formula  space group  functional  refractive index at long wavelengths  electronic permittivity  refractive index at 589 nm  birefringence at long wavelengths  birefringence at 589 nm  Abbe number
orthorhombic RbGeSbO5  Pna21  r2SCAN shifted to the HSE06 gap  1.72  2.97  1.75  0.008  0.007  44
Pb2(AsF6)(HF2)F2  P-1  r2SCAN+rVV10 shifted to the HSE06 gap  1.64  2.68  1.65  0.036  0.037  51